First-principles data

| Crystal | Functional | Result |
|---|---|---|
| Ge, doped with 10^19.7 cm⁻³ Ga, grown at 800 °C | VASP (PBEsol with hybrid band edges) | common logarithm of the number of holes per cubic centimeter 19.70; acceptor level above the valence band maximum 0.00817 eV |
| GaAs, doped with 10^18.16 cm⁻³ Be, grown at 400 °C with anion share 0.55 | VASP (PBEsol with hybrid band edges) | common logarithm of the number of holes per cubic centimeter 18.16; acceptor level above the valence band maximum 0.0202 eV; log10 of the compensating charge density in cm⁻³ 12.11; thermodynamic supersaturation -0.229 eV |
| 4H-SiC, doped with 10^17.5 cm⁻³ Al, grown at 1880 °C with anion share 1 | Our DFT code (r2SCAN) | common logarithm of the number of holes per cubic centimeter 17.09; log10 of the compensating charge density in cm⁻³ 12.27; log10 dopant solubility [cm^-3] 20.35; thermodynamic supersaturation -1.89 eV |
| Ta-doped WS2 (10^20.65 cm⁻³) grown at 1100 °C with an anion share of 0.5 | VASP (PBEsol with hybrid band edges) | common logarithm of the number of holes per cubic centimeter 20.65; acceptor level above the valence band maximum 0.203 eV; log10 dopant solubility [cm^-3] 20.57; thermodynamic supersaturation 0.0576 eV |
| Si, doped with 10^20.3 cm⁻³ Ga, grown at 850 °C | Our DFT code (r2SCAN) | common logarithm of the number of holes per cubic centimeter 20.30; acceptor level above the valence band maximum 0.0398 eV; thermodynamic supersaturation 0.145 eV |
| GaAs doped to 10^17 cm⁻³ with zinc, grown at 1000 °C in 10^−4 bar of hydrogen with the anion chemical potential a fraction 0.37 of the way from the anion-poor to the anion-rich limit, and subsequently annealed at 600 °C | Our DFT code (r2SCAN) | common logarithm of the number of holes per cubic centimeter 17.02; log10 of the compensating charge density in cm⁻³ 12.37; log10 dopant solubility [cm^-3] 20.68; thermodynamic supersaturation -1.60 eV |
| GaP, doped with 10^17.35 cm⁻³ Mg, grown at 900 °C with anion share 0.4 and 10^−1 bar of hydrogen, annealed at 550 °C | VASP (PBEsol) | common logarithm of the number of holes per cubic centimeter 17.31; acceptor level above the valence band maximum 0.0392 eV; thermodynamic supersaturation -0.535 eV |
| Zn-doped CuI (10^16 cm⁻³) grown at 350 °C with an anion share of 0.7 | VASP (PBEsol with hybrid band edges) | common logarithm of the number of holes per cubic centimeter 19.07; acceptor level above the valence band maximum 0.150 eV |
| P-doped ZnTe (10^17.65 cm⁻³) grown at 450 °C with an anion share of 0.31 | HSE (33% exact exchange) defect energies in mass action | common logarithm of the number of holes per cubic centimeter 17.56; log10 of the compensating charge density in cm⁻³ 12.34 |
| SnSe, doped with 10^18.85 cm⁻³ Na, grown at 700 °C with anion share 1 | VASP (PBEsol) | common logarithm of the number of holes per cubic centimeter 20.49; acceptor level above the valence band maximum 0.00147 eV; log10 of the compensating charge density in cm⁻³ 15.69; log10 dopant solubility [cm^-3] 20.87; thermodynamic supersaturation -0.561 eV |
| As-doped ZnTe (10^17.4 cm⁻³) grown at 420 °C with an anion share of 0.2 | VASP (PBEsol with hybrid band edges) | common logarithm of the number of holes per cubic centimeter 17.32; acceptor level above the valence band maximum 0.0495 eV; thermodynamic supersaturation -0.102 eV |